CsI3(010) slab [Pnma], 10.2 Å film by PET-OMAD-S (machine-learned potential) -> surface energy 0.0 J/m²
B2 CaCd(110) slab, 10.7 Å film by PET-OMat-S (machine-learned potential) -> surface energy 0.5 J/m²
ordered Sc0.5In0.5N(11-20) slab [R-3m], 9.8 Å film by PET-OMAD-S (machine-learned potential) -> surface energy 2.1 J/m²
VMoN2(11-20) slab [P-6m2], 5.6 Å film by PET-OMAD-S (machine-learned potential) -> surface energy 2.4 J/m²
Fe4Co [I4/m], (110) surface, 9.0 Å film by GGA-PBE -> surface energy 2.6 J/m²
In2GaTe2Se(11-20) slab [P3m1], 4.2 Å film by PET-OMAD-S (machine-learned potential) -> surface energy 0.2 J/m²
Fe2CoNi(110) slab [P4/mmm], 3.4 Å film by GGA-PBE (remark: doubtful: it includes the strain energy of another functional's geometry) -> surface energy 2.6 J/m²
PtNiGeSi(110) slab [P4mm], 4.7 Å film by PET-OMat-S (machine-learned potential) -> surface energy 0.5 J/m²
δ-TiH2(111) slab, 7.7 Å film by optB88-vdW -> surface energy 1.5 J/m²
fcc Ti(110) slab, 10.0 Å film by MEAM (force field) -> surface energy 2.3 J/m² [expt.: Ti (P63/mmc): mean surface energy 1.7 J/m²]
stishovite (SiO2) [P42/mnm], (101) surface, 4.5 Å film by GGA-PBEsol -> surface energy 1.2 J/m² [expt.: SiO2 (amorphous): mean surface energy 0.259 J/m² (296 K, surface in air, HF solution calorimetry)]
BeTa2 [I4/mcm], (101) surface, 5.7 Å film by PET-OMAD-S (machine-learned potential) -> surface energy 3.0 J/m²
BaSi2(11-20) slab [P6/mmm], 4.1 Å film by PET-OMAD-S (machine-learned potential) -> surface energy 0.6 J/m²
delta′-NbN(10-10) slab, 5.0 Å film by r²SCAN -> surface energy 2.2 J/m²
SC16 GaAs [Pa-3], (001) surface, 7.1 Å film by r²SCAN -> surface energy 0.3 J/m² [expt.: GaAs (F-43m): surface energy 0.76 J/m² ((110) face, fracture surface energy)]
Sn4C3Ge(11-20) slab [P3m1], 7.5 Å film by GGA-PBE -> surface energy 0.8 J/m²
Mg2SnZn3S3Se3(10-10) slab [P31m], 18.1 Å film by r²SCAN (remark: doubtful: it includes the strain energy of another functional's geometry) -> surface energy 0.3 J/m²
wurtzite AlP [P63mc], (10-10) surface, 13.3 Å film by PET-OMAD-S+D3(BJ) (machine-learned potential) -> surface energy 1.2 J/m²
CoNiB2(110) slab [Amm2], 5.2 Å film by PET-OMat-S (machine-learned potential) -> surface energy 1.8 J/m²
InN(11-20) slab, 5.3 Å film by PET-MAD-S 1.6 (machine-learned potential) -> surface energy 1.5 J/m²
TaPbS2 [P63/mmc], (11-20) surface, 6.8 Å film by PET-OMAD-S (machine-learned potential) -> surface energy 1.1 J/m²
L10 CoPt(110) slab [P4/mmm], 5.7 Å film by PET-OMat-S (machine-learned potential) -> surface energy 2.2 J/m²
ordered YSc0.5In0.5N2(010) slab [Cm], 6.8 Å film by PET-MAD-S 1.6 (machine-learned potential) -> surface energy 2.2 J/m²
InAlCO(11-20) slab [P3m1], 8.5 Å film by GGA-PBEsol -> surface energy 1.2 J/m²
rock-salt TiC(110) slab [Fm-3m], 6.1 Å film by GGA-PBE (remark: doubtful: it includes the strain energy of another functional's geometry) -> surface energy 3.5 J/m² [expt.: TiC (Fm-3m): mean surface energy 1.19 J/m² (polycrystal)]
θ-Al2O3 [C2/m], (100) surface, 17.4 Å film by rigid-ion Morse (force field) -> surface energy 1.7 J/m² [expt.: Al2O3 (phase not stated): mean surface energy 0.905 J/m² (face)]
CdAl [R-3m], (10-10) surface, 4.3 Å film by PBEsol+D3(BJ) (remark: doubtful: it includes the strain energy of another functional's geometry) -> surface energy 1.1 J/m²
WGeSi(110) slab [I4mm], 9.2 Å film by DFT-LDA (remark: doubtful: it includes the strain energy of another functional's geometry) -> surface energy 2.3 J/m²
marcasite-type RuSb2 [Pnnm], (010) surface, 10.0 Å film by GGA-PBEsol -> surface energy 1.3 J/m²
Ag2InSn(010) slab [P21/m], 7.4 Å film by r²SCAN (remark: doubtful: it includes the strain energy of another functional's geometry) -> surface energy 0.5 J/m²
Fe2TiO5 [Cmcm], (001) surface, 5.1 Å film by MACE-MPA-0 (machine-learned potential) (remark: not the ground state) -> surface energy 1.0 J/m²
NbW2SiGe5(010) slab [Cm], 4.7 Å film by GGA-PBE (remark: doubtful: it includes the strain energy of another functional's geometry) -> surface energy 1.5 J/m²